Simulation summary

Compound; Symmetry; System; Theory; Remark; Substitution energy [eV]
L12 TaRh3; -; Zr_Ta defect, 1/8 substitution; optB88-vdW; doubtful: it includes the strain energy of another functional's geometry; -0.58
MnCo2Si; P4/mmm; Al_Si defect, 1/8 substitution; r²SCAN; -; 0.07
A15 Nb3Pt; -; Al_Pt defect, 1/8 substitution; vdW-DF2; doubtful: it includes the strain energy of another functional's geometry; -0.01
Ga2AlB2P5; Cm; Cd_Ga defect (site 2 of 2), 1/10 substitution; HSE06; -; 1.85
Al2Te2ClI; Cm; Si_Al defect (next to 1 Cl), 1/12 substitution; r²SCAN+D3(BJ); doubtful; 2.44
CrTiTaC3; Cm; Mn_Cr defect (site 2 of 2), 1/4 substitution; r²SCAN; doubtful; 0.37
Ni2AuIn; P4/mmm; Ag_Au defect, 1/8 substitution; PBEsol; -; 0.46
Ti5Si4; P41212; Al_Si defect (site 2 of 2), 1/16 substitution; MACE-MPA-0 (machine-learned potential); -; 1.15
AgInTe2; I-42d; Cd_In defect, 1/8 substitution; PET-OMat-S (machine-learned potential); -; 0.25
SbFeO2F2; C2/c; Hf_Sb defect, 1/6 substitution; PBEsol; doubtful: two programs disagree under PBEsol; -4.93
TiAl2; I41/amd; Pd substituting for Al (next to 8 Al and 4 Ti), 1 in 16; r²SCAN; -; -0.76
Sc5Pd4Si6; C2/m; Mg_Sc defect (12-fold site), 1/10 substitution; PET-OMat-S (machine-learned potential); -; 1.48
scheelite-type LuVO4; -; Ba_Lu defect, 1/4 substitution; r²SCAN; -; 5.17
Mg2TiO4; P4122; Zr substituting for Ti, 1 in 4; r²SCAN; -; -0.43
MgSc6In; P4/mmm; Cd_Sc defect (next to 2 In, 2 Mg and 8 Sc), 1/24 substitution; r²SCAN; -; -0.37
HfSe3; P21/m; Pd_Se defect (site 3 of 3), 1/24 substitution; HSE06; doubtful: it includes the strain energy of another functional's geometry; 2.20
Pd; -; As_Pd defect, 1/27 substitution; rMS-RPBEl; -; -1.32
HfPtSi; Pnma; Sb_Si defect, 1/8 substitution; r²SCAN; -; 1.94
Nb2AlC MAX phase; -; Lu_Nb defect, 1/16 substitution; mBEEF; doubtful: it includes the strain energy of another functional's geometry; 0.48
Ge3SeTe2; P3m1; P substituting for Se, 1 in 4; optB86b-vdW; doubtful: it includes the strain energy of another functional's geometry; 1.01
CsRbAuP; Amm2; Te_P defect (6-fold site), 1/8 substitution; HSE06; doubtful: it includes the strain energy of another functional's geometry; 0.05
Zr2AgIn; P4/mmm; Cu_Ag defect, 1/8 substitution; PET-OMAD-S (machine-learned potential); -; 0.06
CoPtSe4; -; Ga substituting for Co in a sheet, 1 in 6; BLYP; doubtful: it includes the strain energy of another functional's geometry; -0.56
TiNb2; I4/mmm; Hf_Ti defect, 1/9 substitution; PBEsol; -; 0.09